First-principles data

[DFT-HSE06] wurtzite AlN (P63mc, hexagonal), Ni_Al, spin magnetic moments of 2 and 1 μB in charge states -1 and -2, respectively (remark: such barriers missed their lab check, and real ones can be far lower): Eb,n (classical, CC diagram, q = -1 before capture) = 0.02 eV, Eb (Marcus), electron capture, q = -1 = 0.01 eV
[r²SCAN + T-matrix and Boltzmann transport] zinc-blende BN, As_B, uncharged defects, concentration 1×10^20 cm^-3 (remark: this method missed its lab check): κ_lat at 300 K with the defects modeled as pure mass disorder = 353 W/mK, κL (300 K, defect IFC perturbation only) = 343 W/mK